Compound & System & Theory & Remark & Shortest Si–O bond [Å] & Longest Si-O bond distance [Å] \\
\hline
amorphous SiO2 with 2.1 OSiMe3 and 2.1 OH per nm² & surface Si atom (bonded to 4 O; 4.1 Å below the surface's top heavy atom; one of 6 alike) & r2SCAN+rVV10 & one small patch, and a learned potential made the glass; the surface is metastable, as it has a lower form & 1.60 & 1.65 \\